Simulation summary

Calculations on a Ga atom (bonded to 4 O at 1.82 to 1.87 Å) in Ga2O3 (amorphous) (defect-free, quenched sample 7) with HSE06 on r²SCAN geometries (remark: such values missed their lab check; a learned potential made the glass) yield a nuclear quadrupole coupling constant C_Q of ⁷¹Ga of -14.9 MHz.

With r²SCAN, we obtain for a Ga atom (bonded to 5 O at 1.88 to 2.03 Å) in non-crystalline In–Ga–Zn oxide with [In]:[Ga]:[Zn] = 1:4:1 (defect-free, quenched sample 8) (remark: such values missed their lab check; a learned potential made the glass; the sign means little, as η is near 1) a nuclear quadrupole coupling constant C_Q of ⁷¹Ga of -19.7 MHz and an EFG asymmetry parameter η of 0.99.

With LAK on r²SCAN geometries, we obtain for a Ga atom (with a share of the trapped electrons; neighbours O at 1.85, 1.91 and 1.92 Å; nearest metal Ga at 2.42 Å; 1.53 Å from the defect) at an O vacancy (charge 0; the missing O was bonded to 3 Ga; nearest metals Ga at 1.5 Å, Ga at 1.6 Å, Ga at 2.3 Å, In at 3.5 Å and Ga at 3.7 Å) in amorphous indium-gallium oxide (1:5 In:Ga) (remark: such values missed their lab check; a learned potential made the glass) a nuclear quadrupole coupling constant C_Q of ⁷¹Ga of 25.4 MHz and an EFG asymmetry parameter η of 0.68.

Calculations on a Ga atom (bonded to 4 O and 1 H; to 5 O without the defect; 2.10 Å from the defect) at an O vacancy holding one H (charge +1; as H on metal; the missing O was bonded to 2 Ga and 2 Zn; nearest metals Ga at 1.8 Å, Ga at 2.1 Å, Zn at 2.4 Å, Zn at 2.4 Å and Zn at 3.5 Å) in amorphous gallium-zinc oxide (1:1 Ga:Zn) with HSE06 on r²SCAN geometries (remark: such values missed their lab check; a learned potential made the glass; the sign means little, as η is near 1) yield a nuclear quadrupole coupling constant C_Q of ⁷¹Ga of -35.7 MHz.

Calculations on a Ga atom (bonded to 4 O; 3.37 Å from the defect) at interstitial H (charge -1; as H on metal; nearest metals Ga at 1.6 Å, Zn at 2.2 Å, Zn at 2.8 Å, Ga at 2.9 Å and Ga at 3.0 Å) in amorphous Ga-Zn oxide (Ga:Zn = 5:1) with HSE06 on r²SCAN geometries (remark: such values missed their lab check; a learned potential made the glass; usually not the lowest form at this charge; the sign means little, as η is near 1) yield a nuclear quadrupole coupling constant C_Q of ⁷¹Ga of 11.2 MHz.

Calculations on a Ga atom (bonded to 4 O; 3.23 Å from the defect) at an O vacancy holding one H (charge +1; as H on metal; the missing O was bonded to 3 Ga; nearest metals Ga at 1.6 Å, Ga at 2.7 Å, Ga at 3.2 Å, Ga at 3.4 Å and Zn at 3.4 Å) in amorphous Ga-Zn oxide (Ga:Zn = 2:1) with LAK on r²SCAN geometries (remark: such values missed their lab check; a learned potential made the glass) yield a nuclear quadrupole coupling constant C_Q of ⁷¹Ga of -30.7 MHz.

With HSE06 on r²SCAN geometries, we obtain for a Ga atom (bonded to 4 O at 1.83 to 1.87 Å) in non-crystalline In–Ga–Zn oxide with [In]:[Ga]:[Zn] = 2:3:1 (defect-free, quenched sample 6) (remark: such values missed their lab check; a learned potential made the glass) a nuclear quadrupole coupling constant C_Q of ⁷¹Ga of 7.5 MHz.

Calculations on a Ga atom (bonded to 4 O; to 5 O without the defect; 2.81 Å from the defect) at interstitial H (charge -1; as H on metal; nearest metals Ga at 1.5 Å, Ga at 2.6 Å, Ga at 2.8 Å, Ga at 3.4 Å and Zn at 3.4 Å) in non-crystalline In–Ga–Zn oxide with [In]:[Ga]:[Zn] = 1:2:1 with HSE06 on r²SCAN geometries (remark: such values missed their lab check; a learned potential made the glass; usually not the lowest form at this charge; includes a lasting rearrangement of the glass) yield a nuclear quadrupole coupling constant C_Q of ⁷¹Ga of 24.1 MHz.

Calculations on a Ga atom (neighbours O at 1.83, 1.98, 2.10 and 2.21 Å; H at 1.56 Å; nearest metal Ga at 2.95 Å; 1.56 Å from the defect) at an O vacancy holding two H (charge 0; as two H on metals; the missing O was bonded to 3 Ga; nearest metals Ga at 1.9 Å, Ga at 2.3 Å, Ga at 2.4 Å, Ga at 2.9 Å and Ga at 3.0 Å) in amorphous indium-gallium oxide (1:2 In:Ga) with LAK on r²SCAN geometries (remark: such values missed their lab check; a learned potential made the glass) yield a nuclear quadrupole coupling constant C_Q of ⁷¹Ga of -42.8 MHz and an EFG asymmetry parameter η of 0.24.

With HSE06 on r²SCAN geometries, we obtain for a Ga atom (bonded to 4 O; 3.63 Å from the defect) at an O vacancy with one H 2.3 Å away (charge -1; as H on metal; the missing O was bonded to 1 In, 1 Ga and 1 Zn; the metals nearest to the vacant site are Ga at 1.6 Å, In at 1.8 Å, Zn at 2.6 Å, Zn at 2.9 Å and Ga at 3.4 Å) in non-crystalline In–Ga–Zn oxide with [In]:[Ga]:[Zn] = 2:1:1 (remark: such values missed their lab check; a learned potential made the glass; metals trap two of the electrons, and in HSE06 such forms are almost never as stable as charge +1) a nuclear quadrupole coupling constant C_Q of ⁷¹Ga of -11.0 MHz.